Simulation summary

| compound | symmetry | theory | r2SCAN volume at 300 K including vibrational effects [Å^3/atom] |
|---|---|---|---|
| Si₃C | P4̄m2 | r2SCAN, at 300 K with vibrations | 14.80 |